First-principles data

Q: What does r²SCAN+rVV10 give for K₂ZrTe₃ (C2/m)?
A: The ρ_calc is 4.39 g/cm3, the E_compound − E_competing phases is -37 meV atom⁻¹ and the cohesive energy is 3.76 eV atom⁻¹.

Q: What does r2SCAN give for Ba₂YO₃F (P4/nmm)?
A: The net magnetization is 0.00 μB per atom.

Task: estimate the r2SCAN result for Cu₆As (P6₃/m).
Answer: bulk elastic modulus 145 GPa

Q: What does r²SCAN+rVV10 give for Mn₃Pd₂ (Pmmm)?
A: The maximum on-site magnetic moment is 4.11 Bohr magnetons, the magnetisation μ_0M is 0.00 T, the absolute spin polarisation at the Fermi level is 0.00 % and the FM stabilisation energy against the most favourable competing order is -216 meV per magnetic atom.

Task: estimate the r2SCAN result for Lu₅Se₆S₂ (P4₃32).
Answer: V/N 27.1 Å^3/atom

Task: estimate the r²SCAN+rVV10 result for Ag₂SiTeO₆ (R3).
Answer: net magnetization 0.00 μB per atom

Q: What does r2SCAN give for CuMg₂AlTe₄ (I-4)?
A: The V/N is 30.5 Å^3/atom.

Task: estimate the r2SCAN result for the (102) surface of HfMoSi (Pnma).
Answer: E_surf 2.71 J/m^2

Task: estimate the r2SCAN result for Si₅O₄Se₆ (C222₁).
Answer: V/N 28.5 Å^3/atom

Task: estimate the r2SCAN result for YScOSe₂ (Pnma).
Answer: shear modulus of elasticity 43 GPa and Young's modulus E 109 GPa

Task: estimate the r2SCAN result for Ga₇TcSi₈O₂₈ (P1).
Answer: net magnetization 0.09 μB per atom

Q: What does r2SCAN give for Ir₂Si (P2/m)?
A: The bulk elastic modulus is 305 GPa.

Task: estimate the r²SCAN+rVV10 result for InHf2GeTe2 (P63/mmc).
Answer: net magnetization 0.00 μB per atom

Q: What does r2SCAN give for Ta₂₇Se₈S₄ (C2/m)?
A: The net magnetization is 0.00 μB per atom.

Q: What does band alignment in G0W0 (on r²SCAN's bands) give for the (01-12) surface of α-gallium orthoarsenate?
A: The ionization energy (G0W0) is 11.37 eV and the electron affinity χ of the lowest-energy surface from G_0W_0 is 4.73 eV.

Task: estimate the r2SCAN result for Ba₂₄Zr₂TaMoO₃₂ (P4/mmm).
Answer: ρ_calc 5.71 g/cm3, E_compound − E_competing phases 73 meV atom⁻¹ and cohesive energy 5.62 eV atom⁻¹

Q: What does r²SCAN+rVV10 give for MgSi₈As₁₀ (C2/m)?
A: The V/N is 21.6 Å^3/atom.

Q: What does r2SCAN give for Ba₁₈Y₁₁BiMo₆O₅₄ (P-1) (remark: or more)?
A: The hole effective mass in the lightest direction is 50.00 m_e and the highest hole effective mass in any crystal direction is 50 m_e.

Task: estimate the r2SCAN result for the (105) surface of BaMg₂O₃ (Immm).
Answer: E_surf 1.12 J/m^2

Task: estimate the r2SCAN result for the (111) surface of La₃Cu₃Sb₄ (I-43d) (remark: may be polar).
Answer: E_surf 1.10 J/m^2

Q: What does PBEsol give for LiNbSiO5 (Cmme)?
A: The V/N is 11.5 Å^3/atom.

Task: estimate the HSEsol result for ordered Mg₀.₂₅Hg₀.₇₅S (P-43m).
Answer: computed electronic band gap 1.28 eV

Q: What does r2SCAN give for the (13-1) surface of AgAu₂Al₃O₆ (C2/m)?
A: The ionization energy is 5.08 eV.

Q: What does r2SCAN give for the (100) surface of Mg₆V₁₁TcO₃₆ (Cm)?
A: The E_surf is 0.62 J/m^2.